Simulation summary

According to SevenNet-0 (machine-learned potential), IrSi$_{2}$ (space group Fm$\bar{3}$m, cubic) has an elastic constant C$_{11}$ of 181.2 GPa, an elastic constant C$_{12}$ of 181.2 GPa and an elastic constant C$_{44}$ of 11.21 GPa.
According to GGA-PBEsol, Cs$_{2}$BiSbO$_{4}$ (space group C2, monoclinic) has a volume of 23.6 Å3/atom.
According to GGA-PBEsol, AuAg$_{2}$Sn$_{4}$ (space group C2/m, monoclinic) has a volume of 22.8 Å3/atom.
At the RPA@r²SCAN level, LiSeAsTe (space group Cm, monoclinic) shows a formation energy per atom of -0.46 eV atom⁻¹.
According to rVV10, C$_{10}$H$_{4}$F$_{2}$O$_{2}$Te (space group Pnma, orthorhombic) has a Voigt–Reuss–Hill shear modulus of 4.97 GPa, an E$_{VRH}$ of 13.31 GPa and a ν$_{H}$ of 0.340.
At the HSEsol level, BiSe$_{2}$ (space group C2/m, monoclinic) shows a calculated band gap of 1.17 eV.
At the MACE-MPA-0 (machine-learned potential) level, La$_{6}$As$_{2}$P$_{3}$Te (space group C2/m, monoclinic) shows a formation energy per atom of -1.62 eV atom⁻¹.
At the HSE06@PBE level, H$_{6}$InGaN$_{2}$F$_{6}$ (space group Cm, monoclinic) ((001) plane strained biaxially by -2%) shows a calculated band gap of 6.81 eV.
At the DFT-LDA level, AuCu$_{2}$AsSe$_{4}$ (space group P$\bar{4}$2m, tetragonal) shows a formation energy per atom of 0.03 eV atom⁻¹.
At the vdW-DF3-opt1 level, TeS (space group P1, triclinic) (at 1.5 gigapascals) shows a calculated lowest direct band-gap energy E$_{dir}$ of 0.519 eV.
According to r²SCAN-L, TiCoNi$_{2}$Ge$_{2}$ (space group P4mm, tetragonal) has a near-Fermi-level density of states (DOS, window half-width ≈ 0.2 eV) of 0.814 states/eV per atom, a degree of spin polarisation around E$_{F}$ of -28.89 % and a maximum local spin moment of 1.324 μ_B.
At the r²SCAN level, MnCo$_{2}$Pd$_{9}$ (space group P4/mmm, tetragonal) (constrained to the MnCo$_{2}$Ni$_{9}$ lattice) shows a polycrystalline transverse sound velocity of 3.580 km s⁻¹ and a Θ$_{D}$ (elastic) of 543.3 K.